Calculations on a Si atom (bonded to 1 F at 1.62 Å, 1 N at 1.74 Å and 2 Si at 2.33 to 2.36 Å; bonded to the added F; 1.3 Å into the Si from the interface) at a regular Si-Si bond with added F (charge -1; 1.2 Å into the Si from the interface) in a stack of nitrided SiO2 on Si(001) with HSE06 ΔSCF (remark: atoms' shifts narrowly missed their lab check; one small model of the interface; atoms move off their sites; the frozen core made Si's shifts 12% too large in test molecules) yield a core-level Si 2p binding-energy shift (relative to the mean line inside the Si without the defect) of 1.32 eV.